{"formula": "gaseous SiH(OMe2)", "case": "name: (dimethyl ether)hydridosilicon", "xc": "ωB97M-V//ωB97X-D3(BJ)", "remark": "not checked against measurements", "adiabatic electron affinity (the anion is in loosely held pieces) [eV]": 0.58}
{"formula": "Ta(N(CH3)2)2 adsorbate on the Si-terminated TaSi2(10-12) slab", "xc": "rev-vdW-DF2", "shortest bond from adsorbate Ta to surface Si [Å]": 2.57, "shortest bond from adsorbate Ta to surface Ta [Å]": 3.18, "shortest bond from adsorbate N to surface Si [Å]": 1.86, "longest Ta-N bond length within the adsorbate [Å]": 2.33, "longest C-N bond length within the adsorbate [Å]": 1.48}
{"formula": "PH3 on the bare (010) surface of orthorhombic NiSi (Pnma, b the shortest lattice parameter)", "case": "non-dissociative adsorption, θ = 0.89 nm⁻²", "xc": "RPBE", "remark": "not checked against measurements; the thin slab distorts; the surface is metastable, as it has a lower form; at best metastable, as a reacted form is lower in r2SCAN+rVV10", "adsorption energy (negative if bound) [eV]": -0.67}
{"formula": "clean Ru(0001)", "case": "reaction Ru(tmm)(CO)3 → C7H5O3Ru* + H* (by C-H scission; Ru(tmm)(CO)3 = tricarbonyl(trimethylenemethane)ruthenium) at a full inhibitor layer of trimethylamine (bound by NMe3 → C3H8N* + ½ H2; 3.2 per nm²), less one molecule per cell,, 1.57 nm² supercell, gas pressure 10 Pa", "xc": "transition-state theory on r2SCAN+rVV10", "remark": "not checked against measurements; from a constrained structure, not a true saddle; other bonds change too; the rate leaves out the wait in a deeper state, so may be far too fast; the top may be a constrained point on the way into the layer; with estimated vibrations", "log10 of the net rate per site in s⁻¹, ignoring competing reactions (150 °C)": 3.9, "log10 of the net rate per site in s⁻¹, ignoring competing reactions (250 °C)": 3.1, "log10 of the net rate per site in s⁻¹, ignoring competing reactions (350 °C)": 2.6}
{"formula": "a Ga dangling bond (backed by three N) near the interface of Al2SiO5 on GaN(0001)", "case": "0.9 Å into the GaN from interface 1, the Ga face, (0001), of GaN against Al2SiO5, total charge 0, reaction: Ga• + HF → Ga-F + H", "xc": "DFT-HSE06", "remark": "one path at one site in one model; not checked against measurements", "forward barrier [eV]": 0.15, "reverse barrier [eV]": 0.58, "reaction energy (final less initial state) [eV]": -0.43}
{"formula": "rock-salt magnesia", "case": "boron substitutional on magnesium, net charge +1, off-centre B in the optimised geometry", "xc": "DFT-HSE06", "distance from B to O (the 3 nearest O among the neighbors of B and of its starting site) [Å]": 1.41, "stretching force constant between B and O (the 3 nearest O among the neighbors of B and of its starting site) [eV/Å²]": 19.8, "distance from B to O (the 4th to 6th nearest O among the neighbors of B and of its starting site) [Å]": 2.82, "stretching force constant between B and O (the 4th to 6th nearest O among the neighbors of B and of its starting site) [eV/Å²]": -1.8}
{"formula": "dehydrated amorphous SiO2 with strained, exposed Si sites and 1.4 free OH/nm²", "case": "Br atom (in Br3Hf; bonded to Hf, and to Si of the surface) of reacted HfBr4 (split into Br3Hf (on O and Si) and Br (on Si)), coverage 0.69 × 10¹⁴ cm⁻²", "xc": "r2SCAN ΔSCF on r2SCAN+rVV10 geometries", "remark": "not checked against measurements; one small patch, and a learned potential made the glass; the surface is metastable, as it has a lower form; other products may be lower", "core-level Br 3d5/2 binding-energy shift (relative to Br bonded to Hf in gaseous HfBr4) [eV]": -0.30, "initial-state part of the Br 3d5/2 shift (relative to Br bonded to Hf in gaseous HfBr4) [eV]": 0.22, "final-state (screening) part of the Br 3d5/2 shift (relative to Br bonded to Hf in gaseous HfBr4) [eV]": -0.52}
{"formula": "WCl5 adsorbed on Si(100)-(2×1), with one OH and one H on each dimer, and every OH on the same side of the row", "case": "coverage 0.85 per nm², intact", "xc": "r2SCAN+rVV10", "net Bader charge on the adsorbate [e]": -0.16, "vacuum level shift on adsorption [eV]": 0.78, "magnitude of the adsorbate's Hirshfeld spin moment [μB]": 0.98}
{"formula": "Ta at the Σ5 (001) twist grain boundary in bcc Mo", "case": "one solute atom per 0.99 nm²", "xc": "RPBE", "remark": "only its sign in r2SCAN was checked against measurements", "Rice-Wang change in the work of separation per solute atom (negative if embrittling) (solute at its most stable site on either fracture surface) [eV]": 0.17}
{"formula": "D513 Ni2Al3(11-20) / 7.4 F atoms per nm² / D513 Ni2Al3(11-20) junction", "case": "listed in order from bottom to top, close-packed rows aligned in plane", "xc": "PBEsol + Landauer transport", "remark": "the same calculation in r2SCAN missed its lab check on sharp joins of pure metals; an idealized interface; a lower structure may exist", "specific resistance [fΩ m²]": 1.39, "mean electron reflection probability [%]": 45.1, "Landauer conductance per area [×10¹⁵ S/m²]": 0.3250}
{"formula": "cubic copper", "sg": "Fm-3m, cubic", "case": "pair of Ru atoms, each substituting for Cu,, supercell, N_sites = 108", "xc": "DFT-r2SCAN", "remark": "not checked against measurements; the interaction reaches far, so further shells and periodic images may matter; only an order of magnitude, with no vibrational entropy", "log10 of the equilibrium pairing constant (the pairs' concentration over the product of the lone atoms', all per host atom, in dilute solution at 100 °C)": 5.0, "log10 of the equilibrium pairing constant (the pairs' concentration over the product of the lone atoms', all per host atom, in dilute solution at 400 °C)": 3.1}
{"formula": "In-doped wurtzite AlN with In on 8.33% of cation sites", "case": "film orientation (0001), +3% biaxial strain, single quasi-random Al44In4N48 supercell, lowest unconstrained path located for switching 48 formula units", "xc": "DFT (LDA)", "remark": "not checked against measurements", "switching barrier [meV per formula unit]": 78.7}